First-principles data

| Formula | Space group | Case | Functional | Result |
|---|---|---|---|---|
| A15 Mo3Ga | Pm-3n | +2.4% biaxial strain in the (110) plane | PBEsol | density of states within about 0.2 eV of the Fermi level 0.469 states/eV per atom; energy relative to the unstrained cell 21.72 meV/atom; mean in-plane stress, positive in tension 9.748 GPa |
| Ba$_2$AsTaO$_6$ | P4/mmm, tetragonal | - | PBE | density of states within about 0.2 eV of the Fermi level 0.050 states/eV per atom |